Simulation summary

HSE06 predicts that Li$_{4}$Ba$_{2}$SrCaP$_{4}$ in C2/m (-0.75% uniaxial strain along [100]) has a calculated band gap of 1.53 eV. HSE06 gives zinc-blende MgSe in F-43m (+1.12% shear strain between [001] and [110]) a calculated band gap of 3.57 eV. In the lab, unstrained MgSe (zincblende, F-43m) shows a band gap of 4.0 eV. PET-OMat-S (machine-learned potential) gives Br1 Cl5 Cs2 Ru1 in I4mm, #107 (-1.5% [100] uniaxial strain) a total energy per atom referenced to zero strain of 0.364 meV per atom and a tension-positive uniaxial stress of -0.253 GPa. HISS+SOC predicts that Y$_{2}$OsPt$_{3}$Si$_{4}$ in P$\bar{4}$m2 (-1.2% biaxial strain in the (001) plane) has a density of states N(E) averaged over approximately E$_{F}$ ± 0.2 eV of 0.232 states/eV per atom.